r²SCAN gives amorphous Se0.56Te0.3Ge0.14 (remark: a learned potential made the glass) an εs of 14.950.
r2SCAN+rVV10 gives amorphous Ti0.84Si0.09Nb0.07O2.04 (remark: a learned potential made the glass) a specific heat capacity in the harmonic approximation at 100 K of 0.233 J g⁻¹ K⁻¹, a specific heat capacity in the harmonic approximation at 150 K of 0.381 J g⁻¹ K⁻¹, a specific heat capacity in the harmonic approximation at 200 K of 0.501 J g⁻¹ K⁻¹, a specific heat capacity in the harmonic approximation at 250 K of 0.591 J g⁻¹ K⁻¹, a specific heat capacity in the harmonic approximation at 300 K of 0.660 J g⁻¹ K⁻¹ and a specific heat capacity in the harmonic approximation at 400 K of 0.750 J g⁻¹ K⁻¹.
r2SCAN+rVV10 predicts that amorphous La31Zr31Y20Ta18 oxide (remark: a learned potential made the glass) has a mean Born effective charge (BEC) on lanthanum atoms of 4.25 e, a mean Born effective charge (BEC) on oxygen atoms of -2.52 e, a mean Born effective charge (BEC) on tantalum atoms of 5.62 e, a mean Born effective charge (BEC) on yttrium atoms of 3.86 e and a mean Born effective charge (BEC) on zirconium atoms of 4.92 e.
r²SCAN gives the H_{i} defect in amorphous O-Te (33.3 at.% Te, balance O) (mean over sites) (remark: the same calculation in HSE06 failed its lab check; a learned potential made the glass) a (0/+) defect level above the top of the valence band of 2.43 eV, a (-/0) defect level above the top of the valence band of 1.54 eV and a (-/+) defect level above the top of the valence band of 1.98 eV.
r2SCAN+rVV10 gives amorphous Hf0.57W0.38La0.05O2.35 (remark: a learned potential made the glass) a mean Born effective charge (BEC) on hafnium atoms of 5.11 e, a mean Born effective charge (BEC) on lanthanum atoms of 4.61 e, a mean Born effective charge (BEC) on oxygen atoms of -2.22 e and a mean Born effective charge (BEC) on tungsten atoms of 5.39 e.
r²SCAN gives amorphous Ge0.75Nb0.18Bi0.07O2.06 (remark: a learned potential made the glass) an εs of 8.983.
r2SCAN+rVV10 gives amorphous C51Si31H18 at 2.512 g/cm³ (remark: a learned potential made the glass) a specific heat capacity in the harmonic approximation at 500 K of 1.15 J g⁻¹ K⁻¹ and a specific heat capacity in the harmonic approximation at 600 K of 1.26 J g⁻¹ K⁻¹.
r2SCAN+rVV10 gives amorphous Ta0.5Nb0.3Bi0.2O2.3 (remark: a learned potential made the glass) a specific heat capacity in the harmonic approximation at 500 K of 0.370 J g⁻¹ K⁻¹ and a specific heat capacity in the harmonic approximation at 600 K of 0.383 J g⁻¹ K⁻¹.